First-principles data

When a Ga atom (bonded to 4 O; 3.91 Å from the defect) at an O vacancy holding one H (charge +1; as H on metal; the missing O was bonded to 3 In; nearest metals In at 2.2 Å, In at 2.2 Å, In at 3.0 Å, Zn at 3.2 Å and In at 3.7 Å) in low-density amorphous InGaZnO4 (4.75 g/cm³) is calculated with LAK on r2SCAN geometries (remark: such values missed their lab check; a learned potential made the glass), the ⁷¹Ga quadrupole coupling constant (C_Q) is 19.0 MHz.